DFT results

## TiSi2 (Fddd), I migration by the interstitial mechanism, at rest I takes a site of Si and pushes that atom out, with a the shortest axis and c the longest
PBEsol on rescaled r2SCAN geometries results
remark: not checked against measurements; the small cell strains the interstitial, raising its energy; the small cell strains the saddle, raising its energy; one hop wasn't confirmed by a DFT saddle, so a barrier may be higher; by separate channels that join only at a higher energy
migration energy E_m within the (010) plane excluding ZPE: 2.94 eV
activation energy for migration in the (010) plane including r2SCAN zero-point energy: 2.93 eV